MgScPtRh (No. 216); DFT-PBEsol; bulk modulus 145 GPa
BaMg4Ge2Si (P4/mmm); PET-MAD-S 1.6 (machine-learned potential); bulk modulus 51 GPa
Ga4BP5 (No. 160); PET-OMAD-S (machine-learned potential); bulk modulus 89 GPa
CoPbF6 (R-3); PET-OMat-S (machine-learned potential); bulk modulus 18 GPa
KHSe (No. 160); MACE-MPA-0 (machine-learned potential); bulk modulus 17 GPa
InCuHfSe3 (No. 63); DFT-PBEsol; bulk modulus 42 GPa
Ag2ZnSnS3Se (Cm); PET-OMAD-S+D3(BJ) (machine-learned potential); bulk modulus 65 GPa
VWRhPt (No. 47); PET-OMat-S (machine-learned potential); bulk modulus 260 GPa
BaSrAg4 (No. 71); DFT-PBEsol; bulk modulus 41 GPa
SrAuAs (No. 194); DFT-r2SCAN; bulk modulus 64 GPa
LiIn2NbO6 (R3); DFT-PBEsol; bulk modulus 89 GPa
RbMgCuSe2 (No. 67); DFT-PBEsol; bulk modulus 22 GPa
Ga3AlAs3Sb (No. 160); PET-OMat-S+D3(BJ) (machine-learned potential); bulk modulus 62 GPa
HfWNb2C4 (No. 47); PET-OMat-S (machine-learned potential); bulk modulus 283 GPa
Li2ZnGeTe4 (No. 121); MACE-MPA-0 (machine-learned potential); bulk modulus 27 GPa
Li3NbV2Co3Al3 (No. 44); PET-OMat-S+D3(BJ) (machine-learned potential); bulk modulus 149 GPa
Sn5Pb3O12 (No. 1); MACE-MPA-0 (machine-learned potential); bulk modulus 65 GPa
LuZr2N3 (No. 139); MACE-MPA-0 (machine-learned potential); bulk modulus 229 GPa
BiSbS2Te (P2/m); PET-OMAD-S+D3(BJ) (machine-learned potential); bulk modulus 45 GPa
Ti3Zn2Ga (No. 65); MACE-MPA-0 (machine-learned potential); bulk modulus 122 GPa
Mg3Se2Te (Imm2); WC; bulk modulus 44 GPa
AgCuHgSnS4 (No. 82); PET-OMat-S (machine-learned potential); bulk modulus 56 GPa
Ag2TlPBr6 (No. 148); DFT-PBEsol; bulk modulus 13 GPa
In2Ga2Te5Se (Cm); rVV10; bulk modulus 28 GPa